Computed values

At the PET-OMat corrected by r2SCAN, by classical dynamics level, orthorhombic gadolinium scandium oxide shows a mean linear thermal expansion coefficient from 300 to 1200 K by molecular dynamics with a DFT-corrected potential of 10.5 ×10⁻⁶ K⁻¹.